Calculated properties

formula & space group & experimental value & functional & result \\
\hline
Ge2HS4Br & P1 & - & r2SCAN+D4 & heat of formation -0.40 eV/atom \\
LiCN & No. 160 & LiCN (Pnma): formation enthalpy -121 kJ/mol, or -0.418 eV/atom & DFT (r2SCAN) & heat of formation -0.28 eV/atom \\
LiFeF4 & I41md & - & hybrid DFT (HSE06) & net magnetization 0.00 μB per atom \\
P4S5I2 & No. 1 & - & r2SCAN+D4 & net magnetization 0.00 μB per atom \\
TiWSi & P-62m & - & DFT (r2SCAN) & ρ 9.59 g/cc; cohesive energy per atom 6.26 eV/atom; total DOS at the Fermi energy 0.83 per eV per atom \\
LiTiAl2 & P4/mmm & - & DFT (r2SCAN) & net magnetization 0.00 μB per atom \\
CsCuTe & Cmcm & - & DFT-PBE & average volume per atom 42.8 Å³/atom \\
Ba6Ni5O16 & No. 8 & - & r2SCAN+U & ρ 5.78 g/cc; energy above the convex hull of competing phases 76 meV atom⁻¹ \\